Q: What does TM give for a (100) slab of Zr5Ni2 (space group C2/c) (t_film = 7.6 Å) (remark: doubtful: it includes the strain energy of another functional's geometry)?
A: The surface energy σ is 2.18 J/m2.

Q: What does PBE0 give for Rh substituting for In (site 1 of 2) in bixbyite In2O3 (space group Ia-3) (1 in 16) (remark: doubtful)?
A: The calculated max. energy gap near EF is 2.547 eV.
Experiment gives In2O3 (Ia-3) an optical gap of 3.75 eV (direct, undoped).

Task: estimate the DFT-HSE06 result for a substitutional Sb impurity at the Te site in a sheet of ZrTeS4 (substituted fraction x = 1/6).
Answer: calculated max. energy gap near EF 1.344 eV and calculated highest occupied to lowest unoccupied eigenvalue gap 0.000 eV

Task: estimate the DFT-r2SCAN result for a neutral S vacancy (site 2 of 4) in Zn2SSe (space group Pm) (32-atom cell, from the pure elements).
Answer: formation energy 4.03 eV

Q: What does DFT-PBEsol give for a (110) slab of Y2AuAg3 (space group P4mm) (t_film = 7.8 Å)?
A: The electronic DOS in a window of about ±0.2 eV centered on the Fermi energy is 0.688 states/eV per atom.

Task: estimate the DFT-PBEsol result for a (11-20) slab of Zn5Se3Te2 (space group R3m) (t_film = 4.1 Å).
Answer: surface energy σ 0.28 J/m2

Task: estimate the DFT-r2SCAN result for CdHg5Te6 (space group P31m).
Answer: Debye temperature from elastic constants 136.9 K

Q: What does PET-OMat-S (machine-learned potential) give for a neutral Nb antisite on the Co site in Nb2RhCo (space group P4/mmm) (vs. pure elements, 32 atoms/cell)?
A: The formation energy is 0.88 eV.